1. Bi_6 cluster on graphene, lowest heaped or upright form: r2SCAN+rVV10 minimum intra-cluster Bi-Bi bond length 3.01 Å, shortest distance to a surface C atom 3.69 Å, net Bader charge of the cluster 0.07 e, net spin magnetisation of the cluster by Hirshfeld partitioning 0.0 μB, E$_{adh}$ (vs. isolated cluster at its as-adsorbed geometry, positive if bound) 0.75 eV
2. Bi_n (n = 3) on O-precovered Ru(0001) (¼ ML O in hcp hollows, 2×2 periodicity), lowest flat-lying form: r2SCAN+rVV10 (remark: the slab's magnetism may be an artefact) minimum intra-cluster Bi-Bi bond length 3.31 Å, shortest distance to a surface Ru atom 2.69 Å, net Bader charge of the cluster 0.99 e, net spin magnetisation of the cluster by Hirshfeld partitioning 0.0 μB, E$_{adh}$ (vs. isolated cluster at its as-adsorbed geometry, positive if bound) 7.73 eV